Calculated properties

With r2SCAN, we obtain for Dy$_{3}$PbC [Pm$\bar{3}$m] an imaginary part of the dielectric constant due to interband transitions at 0.5 eV of 0.73, an imaginary part of the dielectric constant due to interband transitions at 0.75 eV of 3.5, an imaginary part of the dielectric constant due to interband transitions at 1 eV of 12, an imaginary part of the dielectric constant due to interband transitions at 1.25 eV of 14, an imaginary part of the dielectric constant due to interband transitions at 1.5 eV of 20 and an imaginary part of the dielectric constant due to interband transitions at 2 eV of 19. With r2SCAN, we obtain for ThAuSi [P-6m2] a DOS at E$_{F}$ with SOC of 0.74 per eV per atom. With r²SCAN+rVV10, we obtain for C$_{7}$H$_{6}$S$_{5}$ [P$\bar{1}$] an elastic tensor component C$_{44}$ of 10.3 GPa, an elastic tensor component C$_{55}$ of 3.3 GPa, an elastic tensor component C$_{66}$ of 4.2 GPa, an elastic tensor component C$_{14}$ of 0.5 GPa, an elastic tensor component C$_{15}$ of 0.4 GPa and an elastic tensor component C$_{16}$ of 0.1 GPa. Calculations on Cr$_{2}$Mn$_{3}$C$_{2}$ [C2/c] with r2SCAN yield a magnetization M of 0.43 μ_B/atom.